Computed values

| Compound | Symmetry | Theory | Unit-cell edge length a [Å] | Unit-cell edge length c [Å] | Density [g/cm3] | Average nearest-neighbour interatomic distance [Å] |
|---|---|---|---|---|---|---|
| AlCu2Ni | R-3m | GGA-PBEsol | 2.609 | 24.33 | 7.394 | 2.506 |